Calculated properties

r²SCAN run on MnAlAs₂O₈ (space group C2, no. 5) finished: B = 23 GPa, modulus of rigidity = 24 GPa, Young's modulus = 53 GPa